PET-OMAD-S (machine-learned potential) run on Sc4Mo4B3C3 (P-1) finished: bulk modulus = 143 GPa
DFT (r2SCAN) run on intermetallic ZrRuAl (P31m, trigonal), point defect Cd_Al, 1 in 9 finished: density of states within about 0.4 eV of the Fermi level = 0.665 states/eV per atom
r2SCAN+rVV10 run on As4In7P3 (R3, rhombohedral), point defect Si_P, 1 in 6 (remark: doubtful) finished: net spin moment of the cell = 0.000 μB, largest spin moment on one atom = 0.000 μB
r2SCAN+D3(BJ) run on RbNaIrF6 (rubidium sodium iridium fluoride) (P312, trigonal) finished: largest spin moment on one atom = 0.609 μB
MS0 run on WTiMo2Te8 (tungsten titanium molybdenum telluride) (P1, triclinic) finished: density of states within about 0.4 eV of the Fermi level = 0.458 states/eV per atom
DFT (r2SCAN) run on intermetallic PtAu5(010) surface (Cmmm, orthorhombic), 17.9 Å film finished: surface energy = 1.13 J/m2
DFT (PBEsol) run on intermetallic Pt12Sn3Pb (Im-3m, cubic) finished: formation energy = -0.32 eV/atom
MACE-MPA-0 (machine-learned potential) run on BaPb2Nb2O8 (barium lead niobium oxide) (R3m, rhombohedral) finished: formation energy = -2.35 eV/atom
HSE12s run on intermetallic AgZn4(001) surface (C2/m, monoclinic), 16.5 Å film (remark: doubtful) finished: density of states within about 0.2 eV of the Fermi level = 0.223 states/eV per atom
PET-OMat-S (machine-learned potential) run on Si4GeSn3 (Cmm2), neutral Si vacancy (next to 1 Ge, 2 Si and 1 Sn), 32-atom cell, from the pure elements finished: formation energy = 0.99 eV
DFT (PBEsol) run on Mn3P (manganese phosphide) (I-4, tetragonal), (110)-oriented surface, 12.4 Å film (remark: doubtful) finished: density of states within about 0.2 eV of the Fermi level = 1.020 states/eV per atom, spin polarisation near the Fermi level = 2.99 %, largest spin moment on one atom = 1.755 μB
hybrid DFT (HSE06) run on SrAg6F8 (strontium silver fluoride) (R-3, rhombohedral), point defect S_F (7-fold site), 1 in 16 finished: net spin moment of the cell = 1 μB
PET-MAD-S 1.6 (machine-learned potential) run on intermetallic ZrAuIn(110) surface (F-43m, cubic), 20.4 Å film finished: surface energy = 1.60 J/m2
r2SCAN+D3(BJ) run on bismuth(III) bromide (BiBr3) (P21/c, monoclinic), 2D form, 1 layer finished: cleavage energy = 0.17 J/m2
DFT (PBEsol) run on PdZrSb2 (palladium zirconium antimonide) (P4/nmm, tetragonal), (100)-oriented surface, 6.3 Å film finished: work function = 4.38 eV
DFT (r2SCAN) run on CN5Nb6 (P-6m2, hexagonal), point defect Sn_Nb (site 1 of 3), 1 in 24 finished: density of states within about 0.4 eV of the Fermi level = 0.308 states/eV per atom
evGW0@r2SCAN run on intermetallic BaCaPb (P4/nmm, tetragonal) finished: calculated smallest direct gap = 0.911 eV
hybrid DFT (HSE06) run on TiPtSe2Te2 (Cm) finished: calculated band gap = 0.00 eV
DFT (r2SCAN) run on LaYO3 (R-3) finished: density = 5.716 g/cm³, mean distance to the nearest neighbour = 2.279 Å, lattice constant a = 5.985 Å, lattice constant c = 15.50 Å, mean distance from Y to its 6 nearest neighbours = 2.298 Å
DFT (r2SCAN) run on Y3ZrRh4 (P4/mmm), neutral Zr vacancy, 32-atom cell finished: mean outward shift of the defect site's first shell of neighbours = 0.089 Å, largest shift of a host atom = 0.311 Å
DFT (r2SCAN) run on MoRu2Al (P4/mmm), (110) surface, 6.3 Å film finished: surface energy = 2.65 J/m2
hybrid DFT (HSE06) run on intermetallic YSc3Ni4 (R-3m, rhombohedral) finished: density of states within about 0.2 eV of the Fermi level = 0.496 states/eV per atom
vdW-DF2 run on AgBaS2SeY (Cmcm, orthorhombic), point defect Sb_Se, 1 in 6 (remark: doubtful: the moment doesn't fit the electron count, so bands are partly filled on this k-mesh) finished: calculated widest gap near the Fermi level = 0.963 eV, calculated gap between filled and empty levels = 0.000 eV
hybrid DFT (HSE06) run on rubidium polyphosphate (RbPO3) (P21/c, monoclinic), (001)-oriented surface, 12.0 Å film finished: surface energy = 0.22 J/m2
hybrid DFT (HSE06) run on gallium orthotantalate (GaTaO4) (Pna21, orthorhombic) finished: calculated smallest direct gap = 4.930 eV
DFT (r2SCAN) run on Co5BSi2 (I4/mcm), (101) surface, 3.8 Å film finished: magnetic moment = 0.86 μB/atom
DFT (r2SCAN) run on iron(II) diphosphate (Fe2P2O7) (C2/m, monoclinic), (010)-oriented surface, 4.0 Å film finished: largest spin moment on one atom = 3.596 μB
PET-OMat-S (machine-learned potential) run on Mg3HfZr2N6 (C2/m) finished: transverse speed of sound in a polycrystal = 4.438 km/s, elastic Debye temperature = 646.8 K
PBEsol+DMFT run on MnPt4Ni4 (I4/mmm) finished: calculated band gap = 0.00 eV
hybrid DFT (HSE06) run on CrSnO2 (chromium tin oxide) (R-3m, rhombohedral), point defect N_O, 1 in 14 finished: density of states within about 0.4 eV of the Fermi level = 0.082 states/eV per atom, spin polarisation near the Fermi level = 1.55 %, largest spin moment on one atom = 2.654 μB
DFT-LDA run on intermetallic Y3Sc2(001) surface (C2/c, monoclinic), 8.3 Å film finished: work function = 3.27 eV
MACE-MPA-0 (machine-learned potential) run on Ca2Ag (I4/mmm) finished: lowest optical phonon at the zone centre (negative if imaginary) = 98.37 cm⁻¹